First-principles data

Within PBE+D3(BJ), Nb_W in WMoSe4 (space group P-3m1) (1 in every 6 substituted) is found to have a lattice constant a of 3.292 Å, a lattice constant c of 25.33 Å, a mean distance from the doped site to its 6 nearest neighbours of 2.562 Å and a change in volume per atom of 0.261 %.

B_C (next to 4 Hf, 1 Nb and 1 Ta) in HfTaNbC3 (space group I4mm) (16.7% B doping) was studied in PBE, where its lattice constant a equals 3.225 Å, its lattice constant c equals 13.63 Å, its mean distance from the doped site to its 6 nearest neighbours equals 2.288 Å and its change in volume per atom equals 1.475 %.

Within PBEsol, the (11-20) surface of MgPbCSe (space group R3m) (3.9 Å film) is found to have an electron affinity of 4.57 eV.

Mg3Cd3SeS5 (space group P31m) was studied in PBE, where its density equals 3.576 g/cm³, its mean distance to the nearest neighbour equals 2.509 Å, its lattice constant a equals 7.191 Å, its lattice constant c equals 6.734 Å, its mean distance from S to its 4 nearest neighbours equals 2.520 Å and its mean distance from Se to its 4 nearest neighbours equals 2.636 Å.

The (001) facet of HfNi4As2 (space group P42/mnm) (3.8-Å-thick slab) was studied in PBE, where its density of states within about 0.2 eV of the Fermi level equals 1.046 states/eV per atom.

Cu_Ni (next to 4 Pt and 6 Si) in Pt4Ni4Ge3Si5 (space group Pm) (1 in every 8 substituted) was studied in PBE (remark: doubtful: it includes the strain energy of another functional's geometry), where its substitution energy equals 1.18 eV.

Within PBE, Ta3Sn (space group Pm-3n) (remark: doubtful: the average over energy may be far from the value at the Fermi level itself, and can even change the other way) is found to have a density of states within about 0.4 eV of the Fermi level of 0.914 states/eV per atom.

The (10-10) facet of CoAu3Cu2Sn6 (space group P-3m1) (10.8-Å-thick slab) was studied in PBEsol, where its surface energy equals 0.87 J/m².